DFT results

At the r²SCAN level, PuGe3 in Pm-3m shows an average partial charge on plutonium by Bader partitioning of 1.18 e and an average partial charge on germanium by Bader partitioning of -0.39 e.
At the r²SCAN+rVV10 level, AgIn5Te4Se4 in P-42m shows an average partial charge on silver by Bader partitioning of 0.10 e, an average partial charge on indium by Bader partitioning of 0.97 e, an average partial charge on tellurium by Bader partitioning of -0.47 e and an average partial charge on selenium by Bader partitioning of -0.77 e.